First-principles data

Compound & Symmetry & System & Functional & Remark & Formation energy relative to that of another arrangement of the same pair [eV] & Formation energy relative to that of C's most stable site (extreme Zr-rich limit, where a native defect costs no energy) [eV] & Formation energy relative to that of C's most stable site (extreme Al-rich limit, where a native defect costs no energy) [eV] & Formation energy relative to that of C's most stable site (chemical potentials midway between their two extremes) [eV] \\
\hline
ZrAl & No. 63 & complex of the C interstitial and a Zr vacancy defect, in a hole beside the vacant site & DFT-r2SCAN & not checked against measurements & -0.70 & 3.45 & 2.11 & 2.78 \\